Simulation summary

Formula & Space group & Functional & Density of states at the Fermi level [per eV per atom] \\
\hline
SrMg$_{3}$Cu$_{2}$ & P6/mmm & r²SCAN & 0.46 \\
FeNi$_{2}$Pt & P4/mmm & r²SCAN & 0.55 \\
Ca$_{2}$Mg & P4/mmm & r²SCAN & 0.90 \\
Cr$_{2}$CAs & R$\bar{3}$m & r²SCAN & 0.29 \\